{"compound": "Si2CGe", "space_group": "#6", "system": "-2.25% biaxial strain parallel to (001)", "method": "DFT-PBEsol", "remark": "doubtful", "energy relative to the unstrained cell [meV/atom]": 13.65}
{"compound": "hafnium niobium titanium oxide (HfNb2TiO8)", "space_group": "#35", "system": "(010)-plane biaxial strain: +4.5%, cell clamped out of plane", "method": "MACE-MPA-0 (machine-learned potential)", "energy relative to the unstrained cell [meV/atom]": 63.05, "mean in-plane stress, positive in tension [GPa]": 16.22}
{"compound": "In3AlP2As2", "space_group": "Cm", "system": "+3% biaxial strain in the (100) plane", "method": "DFT (LDA)", "energy relative to the unstrained cell [meV/atom]": 18.96, "mean in-plane stress, positive in tension [GPa]": 3.909}
{"compound": "Cu2In2S3Se", "space_group": "#5", "system": "-0.5% biaxial strain parallel to (001)", "method": "SevenNet-l3i5 (machine-learned potential)", "energy relative to the unstrained cell [meV/atom]": 0.275, "mean in-plane stress, positive in tension [GPa]": -0.388}
{"compound": "KAlMo2O8", "space_group": "P-3m1", "system": "+1.2% biaxial strain in the (0001) plane", "method": "DFT-PBE", "energy relative to the unstrained cell [meV/atom]": 2.149, "mean in-plane stress, positive in tension [GPa]": 1.909}
{"compound": "Ge3Si3N8", "space_group": "#174", "system": "+1.5% biaxial strain parallel to (0001)", "method": "DFT-PBE", "energy relative to the unstrained cell [meV/atom]": 7.086, "mean in-plane stress, positive in tension [GPa]": 6.604}
{"compound": "LiCu2P2", "space_group": "I4/mmm", "system": "+2.4% uniaxial strain along [001]", "method": "PET-OMat-S (machine-learned potential)", "energy relative to the unstrained cell [meV/atom]": 4.179, "uniaxial stress, positive in tension [GPa]": 3.839}
{"compound": "GeSi2O6", "space_group": "#5", "system": "+3% biaxial strain parallel to (001)", "method": "rigid-ion Morse (force field)", "energy relative to the unstrained cell [meV/atom]": 5.375, "mean in-plane stress, positive in tension [GPa]": 1.987}
{"compound": "Pt-Cu compound PtCu6", "space_group": "#166", "system": "-3% biaxial strain parallel to (0001)", "method": "GFN1-xTB (tight binding)", "energy relative to the unstrained cell [meV/atom]": 10.33, "mean in-plane stress, positive in tension [GPa]": -4.271}
{"compound": "WMoSTe3", "space_group": "Imm2", "system": "-3% biaxial strain in the (010) plane", "method": "rev-vdW-DF2", "remark": "doubtful", "energy relative to the unstrained cell [meV/atom]": 24.82}
{"compound": "iridium palladium nickel germanide (IrPd2NiGe2)", "space_group": "#115", "system": "+1.6% strain along [001], no Poisson relaxation", "method": "PET-MAD-S 1.6 (machine-learned potential)", "energy relative to the unstrained cell [meV/atom]": 3.715, "uniaxial stress, positive in tension [GPa]": 4.955}
{"compound": "Ge2BiSbTe5", "space_group": "#8", "system": "-1.5% biaxial strain parallel to (001)", "method": "PET-MAD-S 1.6 (machine-learned potential)", "energy relative to the unstrained cell [meV/atom]": 4.901, "mean in-plane stress, positive in tension [GPa]": -1.200}